First-principles data

Ag on In's site in free-standing monolayer InSe was studied in HSE06 (remark: the defect holds the carrier little better than the perfect sheet does; such values missed their lab check), where its (2+/+) defect level above the top of the valence band equals -0.22 eV, its (2+/+) defect level below the bottom of the conduction band equals 2.49 eV, its vacuum-aligned ε(+2/+1) equals -6.65 eV, its (+/0) defect level above the top of the valence band equals -0.16 eV, its (+/0) defect level below the bottom of the conduction band equals 2.43 eV and its vacuum-aligned ε(+1/0) equals -6.60 eV.